With PET-OMAD-S (machine-learned potential), we obtain for Cs2SnPbI6 (P4/m) a heat of formation of -1.12 eV/atom.